Calculated properties

iron dioxide (FeO$_2$) (space group C2/m, #12) was studied in r2SCAN+U, where its maximum local moment m$_{max}$ equals 3.27 μB, its μ$_{0M}$ equals 0.00 T and its min(E$_{non}$-FM) − E$_{FM}$ equals -167.6 meV per magnetic atom.
Within GGA-PBE, K2PtO3 (space group C2/m) is found to have a density of 6.08 g/cm³, a signed distance to the hull of all other phases (positive above) of 68 meV/atom and a cohesive energy of the solid of 3.73 eV/atom.
Tb$_2$MgS$_4$ (terbium magnesium sulfide) (space group Cmc2$_1$, #36) was studied in r²SCAN, where its formation energy from the elements equals -2.2 eV/atom.
SrCdSbF (space group P4/nmm, #129) was studied in r²SCAN, where its r2SCAN high-frequency relative permittivity equals 8.09.
Within r2SCAN+U, PbFeF7 (space group Cmcm) is found to have a density of 5.16 g/cm³.
Within r²SCAN, Zr$_5$BeSb$_3$ (zirconium beryllium antimonide) (space group P6$_3$/mcm, #193) is found to have a formation energy from the elements of -0.8 eV/atom.
Within r²SCAN, CsCl-type lithium auride (space group Pm$\bar{3}$m, #221) is found to have a density of 11.44 g/cm³, a signed distance to the hull of all other phases (positive above) of -32 meV/atom, a cohesive energy of the solid of 3.03 eV/atom and a N(E$_F$) of 0.22 per eV per atom.
Within GGA-PBE, Li2CaPo2 (space group P-3m1) is found to have a density of 5.36 g/cm³ and a cohesive energy of the solid of 3.05 eV/atom.
Within r²SCAN, intermetallic Y$_2$MnCo$_3$ (space group P6$_3$/mmc, #194) is found to have a calculated band gap of 0.0 eV.
Within r²SCAN, LiLa$_4$AuO$_8$ (lithium lanthanum gold oxide) (space group Cmmm, #65) is found to have a density of 7.13 g/cm³, a signed distance to the hull of all other phases (positive above) of -25 meV/atom and a cohesive energy of the solid of 6.08 eV/atom.
Within HSE, iron tetrafluoride (FeF$_4$) (space group I4$_1$md, #109) is found to have a formation energy from the elements of -2.1 eV/atom.
MgCdTe2 (space group I-42d) was studied in r²SCAN, where its calculated band gap equals 2.1 eV.
Within r2SCAN+U+rVV10, MnFeO$_2$ (manganese iron oxide) (space group C2/m, #12) is found to have a magnetic moment of 0.0 μB per atom.
Within r²SCAN, Cs$_2$VO$_2$(AsO$_4$) (space group Pmc2$_1$, #26) is found to have a modulus of rigidity of 13.5 GPa and a Young's modulus of elasticity of 34 GPa.
CuBeS$_2$ (copper beryllium sulfide) (space group P3m1, #156) was studied in r2SCAN+rVV10, where its formation energy from the elements equals -0.7 eV/atom.
Cs$_2$PoBr$_6$ (space group Fm$\bar{3}$m, #225) was studied in DD-RSH-CAM with spin-orbit coupling, where its calculated DD-RSH-CAM minimum direct gap minus fundamental gap equals 0.35 eV.
intermetallic Y$_2$RuZn$_3$ (space group R$\bar{3}$m, #166) (compare: mixture) was studied in RPBE, where its GGA-RPBE atomic volume equals 19.11 Å3/atom and its E$_{form}$ (GGA-RPBE) equals -0.367 eV/atom.
Within GGA-PBE, L12 NbRu$_3$ is found to have a modulus of rigidity of 128.5 GPa and a Young's modulus of elasticity of 333 GPa.
ordered Ge$_{0.5}$Si$_{0.5}$H (space group P3m1, #156) was studied in r²SCAN, where its magnetic moment equals 0.0 μB per atom.
Within r²SCAN, La$_2$Ir$_5$B$_2$ (lanthanum iridium boride) (space group R$\bar{3}$m, #166) is found to have a density of 14.77 g/cm³, a signed distance to the hull of all other phases (positive above) of -18 meV/atom, a cohesive energy of the solid of 6.98 eV/atom and a N(E$_F$) of 0.29 per eV per atom.
Within r²SCAN, intermetallic La$_4$Mn (space group P$\bar{3}$m1, #164) is found to have a magnetic moment of 0.6 μB per atom.
LuYSnI2 (space group P2/m) was studied in HSE, where its calculated band gap equals 0.3 eV.
I8 Na6 Pd1 (space group Fm-3m, #225) was studied in a learned potential, Reuss's bound at 300 K, on a structure that the potential relaxed and DFT didn't, where its MLIP-predicted bulk modulus (Reuss average) at room temperature equals 14.4 GPa.
Within G0W0 with the Bethe-Salpeter equation (from r2SCAN), NaBaAlH6 (space group F-43m) (remark: estimated for the indirect exciton, with the direct one at 5.19 eV) is found to have a calculated optical band gap (G0W0-BSE) of 4.67 eV.
Cs3Sn2I3Cl4 (space group I4/mmm) was studied in HSE, where its calculated band gap equals 1.9 eV.
Within r²SCAN, ScCmO3 (space group Pnma) is found to have a formation energy from the elements of -3.7 eV/atom.
CuFe$_3$O$_6$ (copper iron oxide) (space group R3, #146) (compare: mixture) was studied in RPBE, where its GGA-RPBE atomic volume equals 10.25 Å3/atom, its E$_{form}$ (GGA-RPBE) equals -0.940 eV/atom and its maximum local magnetic moment (RPBE) equals 3.33 μB.
Cu$_4$AsO$_8$ (space group R3m, #160) was studied in r²SCAN, where its density equals 5.47 g/cm³, its signed distance to the hull of all other phases (positive above) equals 96 meV/atom and its cohesive energy of the solid equals 3.91 eV/atom.
(As2I4)(NH3) (space group P1) was studied in rev-vdW-DF2, where its magnetic moment equals 0.0 μB per atom.
CoPa$_2$O$_6$ (cobalt protactinium oxide) (space group P$\bar{3}$m1, #164) was studied in r2SCAN+U, where its modulus of rigidity equals 66 GPa and its Young's modulus of elasticity equals 177 GPa.
Within r2SCAN+rVV10, intermetallic TiZn (space group P4/mmm, #123) is found to have a formation energy from the elements of -0.3 eV/atom.
Within r²SCAN, YPt$_2$Si$_2$ (yttrium platinum silicide) (space group I4/mmm, #139) is found to have a density of 10.39 g/cm³, a signed distance to the hull of all other phases (positive above) of 73 meV/atom, a cohesive energy of the solid of 6.06 eV/atom and a N(E$_F$) of 0.54 per eV per atom.